Simulation summary

1. Cu5Ge (C2/m), neutral copper vacancy defect (Vac_Cu) (site 1 of 3), Cu-rich limit, 36-atom supercell: PET-OMat-S (machine-learned potential) E_form 0.69 eV
2. SnPtGe (F-43m), neutral Ge vacancy, 24-atom cell, from the pure elements: rSCAN (remark: doubtful: it includes the strain energy of another functional's geometry) E_form 0.13 eV
3. ordered Mg0.375Cd0.625Te (Pm), neutral magnesium vacancy defect (Vac_Mg) (site 3 of 3), pure-element reservoirs, 32-atom supercell: rev-vdW-DF2 (remark: doubtful: it includes the strain energy of another functional's geometry) E_form 3.87 eV
4. NiCoLa (P-6m2), neutral native cobalt interstitial (Co_i), pure-element reservoirs, 24-atom supercell: r2SCAN (remark: doubtful) E_form 0.70 eV
5. Zn2CdMg2O5 (C2), neutral magnesium vacancy defect (Vac_Mg), pure-element reservoirs, 30-atom supercell: BLYP (remark: doubtful: it includes the strain energy of another functional's geometry) E_form 8.62 eV
6. ScZn2Ga (P4/mmm), neutral Sc-on-Zn antisite, 32-atom cell, from the pure elements: PET-OMat-S (machine-learned potential) E_form 0.10 eV
7. Al6GaAs7 (I-4m2), neutral interstitial hydrogen atom (H_i), pure-element reservoirs, 28-atom supercell: r2SCAN E_form 2.00 eV
8. TaCr3Ag2S8 (P2/m), neutral sulfur vacancy defect (Vac_S) (next to 2 Ag and 3 Cr), pure-element reservoirs, 28-atom supercell: HSE06 (remark: not the ground state; doubtful: it includes the strain energy of another functional's geometry) E_form 2.26 eV
9. Sc5Te2 (Cmcm), neutral Te interstitial, 28-atom cell, Sc-rich: PET-OMat-S (machine-learned potential) E_form 4.73 eV
10. Co3Fe (I4/mmm), neutral iron vacancy defect (Vac_Fe), Co-rich limit, 32-atom supercell: PET-OMat-S (machine-learned potential) E_form 2.03 eV
11. HfZr3 (Pmm2), neutral Zr vacancy (site 3 of 3), 32-atom cell, Hf-rich: r2SCAN E_form 2.49 eV
12. ZnBaCl4 (Pbcn), neutral chlorine vacancy defect (Vac_Cl) (site 1 of 2), pure-element reservoirs, 24-atom supercell: PBEsol E_form 3.77 eV
13. Zn4SSe2Te (Amm2), neutral Zn vacancy (next to 2 S and 2 Se), 32-atom cell, from the pure elements: r2SCAN+D3(BJ)+SOC E_form 2.98 eV
14. PtFeHf2Sb2 (I-42d), neutral hafnium on the iron site (Hf_Fe), pure-element reservoirs, 24-atom supercell: r2SCAN E_form 4.39 eV
15. ordered Ga0.25Al0.75Sb (I-42m), neutral antimony on the gallium site (Sb_Ga), pure-element reservoirs, 32-atom supercell: r2SCAN+SOC (remark: doubtful: it includes the strain energy of another functional's geometry) E_form 1.84 eV
16. Zn5Cu2Rh (C2/m), neutral rhodium vacancy defect (Vac_Rh), pure-element reservoirs, 32-atom supercell: HSE06 (remark: doubtful: it includes the strain energy of another functional's geometry) E_form 1.95 eV
17. ordered Fe3Ge0.5Si0.5 (P4/mmm), neutral germanium vacancy defect (Vac_Ge), pure-element reservoirs, 32-atom supercell: SCAN+rVV10 (remark: doubtful: it includes the strain energy of another functional's geometry) E_form 2.08 eV
18. ZnCdMgSe3 (P3m1), neutral selenium vacancy defect (Vac_Se) (next to 3 Cd and 1 Zn), pure-element reservoirs, 48-atom supercell: GAM (remark: doubtful: it includes the strain energy of another functional's geometry) E_form 1.62 eV
19. Pd9Ag2Sn (P4/mmm), neutral Sn-on-Ag antisite, 24-atom cell, from the pure elements: r2SCAN E_form -1.80 eV
20. VMgSiO5 (Cc), neutral magnesium vacancy defect (Va_Mg), pure-element reservoirs, 32-atom supercell: HSE06 (remark: doubtful: it includes the strain energy of another functional's geometry) E_form 6.28 eV
21. Al3B2P3As2 (R3m), neutral As-on-Al antisite (next to 3 As and 1 P), 70-atom cell, from the pure elements: r2SCAN E_form 2.47 eV
22. Ge8S3SeTe4 (P1), neutral interstitial fluorine atom (F_i), pure-element reservoirs, 32-atom supercell: vdW-DF3-opt2 (remark: doubtful: it includes the strain energy of another functional's geometry) E_form -2.36 eV
23. Al3MgSr (I-4m2), neutral native aluminum interstitial (Al_i), pure-element reservoirs, 45-atom supercell: r2SCAN-L (remark: doubtful: it includes the strain energy of another functional's geometry) E_form 1.99 eV
24. HfNi2Si2 (P4/nmm), neutral Ni vacancy (5-fold site), 40-atom cell, from the pure elements: r2SCAN E_form 2.10 eV
25. barium triselenide (Pc), neutral selenium vacancy defect (Vac_Se) (site 2 of 3), Se-rich limit, 32-atom supercell: r2SCAN-L (remark: doubtful: it includes the strain energy of another functional's geometry) E_form 0.49 eV
26. YAuIn (P31m), neutral In-on-Y antisite, 27-atom cell, from the pure elements: r2SCAN E_form 2.05 eV
27. VTi2Zr2N5 (I4mm), neutral nitrogen vacancy defect (Va_N) (next to 2 Ti and 4 Zr), pure-element reservoirs, 50-atom supercell: r2SCAN E_form 2.96 eV
28. AuScOSe (P21), neutral selenium on the gold site (Se_Au) (6-fold site), pure-element reservoirs, 32-atom supercell: HSE06 (remark: doubtful: it includes the strain energy of another functional's geometry) E_form 0.50 eV
29. Rh4HfLa2Ge3 (P-4m2), neutral native hafnium interstitial (Hf_i), pure-element reservoirs, 30-atom supercell: HSE06 (remark: doubtful: it includes the strain energy of another functional's geometry) E_form 3.11 eV
30. ordered Ge0.25Si0.75 (Pmmn), neutral silicon on the germanium site (Si_Ge), Si-rich limit, 32-atom supercell: HSE06 (remark: doubtful: it includes the strain energy of another functional's geometry) E_form 0.01 eV
31. BaSrSiO4 (P21/m), neutral Sr interstitial, 56-atom cell, from the pure elements: optB88-vdW (remark: doubtful: it includes the strain energy of another functional's geometry) E_form 4.67 eV
32. Al4Cu2Rh (Cmmm), neutral aluminum vacancy defect (Vac_Al) (12-fold site), pure-element reservoirs, 42-atom supercell: HSE06 (remark: doubtful: it includes the strain energy of another functional's geometry) E_form 2.00 eV